Calculated properties

Crystal & Symmetry & Case & Functional & Remark & Electron affinity [eV] \\
\hline
Cu2SiSeTe2 & Cmc21 & (100) surface, 12.2 Å film & LAK & - & 3.76 \\
Tl$_2$ZnF$_4$ (001) & I4/mmm & slab thickness = 13.8 Å & HISS & - & 1.67 \\
Ca$_2$MnBr$_6$ & C2/m & nanosheet, N = 2 layers & LDA & - & 4.55 \\
KGeTe$_3$ (001) & P$\bar{1}$ & slab thickness = 6.5 Å & N12 & - & 3.06 \\
yttrium(III) iodide & R$\bar{3}$ & nanosheet, number of layers: 1 & HSE06+D3 & - & 3.18 \\
MgHfNi2Bi2 & I-42d & (110) surface, 4.4 Å film & MS1 & - & 3.76 \\
HgZnSeTe & Pmn21 & (100) surface, 4.3 Å film & HSE06 & - & 3.38 \\
strontium metasilicate (010) & Pna2$_1$ & slab thickness = 16.9 Å & HLE17 & - & 1.71 \\
CaBiS2Br & C2/m & (100) surface, 13.2 Å film & PBEsol & - & 4.25 \\
NaF$_3$ (11$\bar{2}$0) & R$\bar{3}$m & slab thickness = 5.6 Å & HLE17 & - & 7.67 \\
FeTa$_2$S$_6$ & C2/m & nanosheet, number of layers: 1 & HSE06 & doubtful & 5.62 \\
ordered InTe$_{0.5}$S$_{0.5}$ & R3m & nanosheet, N = 3 layers & r2SCAN+D3(BJ) & doubtful & 5.33 \\
Ca$_2$In$_2$S$_5$ & P$\bar{3}$m1 & nanosheet, number of layers: 1 & rSCAN & - & 4.59 \\
Ga$_2$Al$_2$NP$_3$ (11$\bar{2}$0) & R3m & slab thickness = 3.7 Å & r²SCAN & - & 3.39 \\
MgZn$_2$Te$_3$ (100) & I$\bar{4}$m2 & slab thickness = 4.4 Å & LDA & - & 3.39 \\
CdSn$_2$O$_2$Br$_2$ & - & nanosheet & HSE12s & - & 3.17 \\
Sc2Bi2Sb2Te9 & Cm & sheet, 1 layer & N12 & - & 3.94 \\
Ga$_6$Te$_5$Se & Cm & nanosheet, number of layers: 1 & r2SCAN+D3(BJ) & doubtful & 3.48 \\
NaLi$_2$LaP$_2$ (11$\bar{2}$0) & P$\bar{3}$m1 & slab thickness = 10.7 Å & PBEsol & - & 2.82 \\
CsAcS$_2$ (11$\bar{2}$0) & R3m & slab thickness = 6.6 Å & HSE06 & - & 1.52 \\
Ba2CoB2O6 & C2/m & (010) surface, 7.9 Å film & HISS & not the ground state & 1.45 \\
ErSCl & Pmmn & nanosheet, N = 2 layers & r2SCAN+D3(BJ) & - & 6.10 \\
niobium oxide dibromide & P$\bar{1}$ & nanosheet, N = 2 layers & LDA & - & 5.07 \\
ordered Cd$_{0.5}$Hg$_{0.5}$Te (110) & I$\bar{4}$2d & slab thickness = 13.8 Å & BLYP & - & 3.97 \\